{"formula": "Ag1 Mg1 Na1 Si1 Te4", "sg": "I4̄", "xc": "LDA", "hole effective mass (harmonic mean over directions) [mₑ]": 0.608}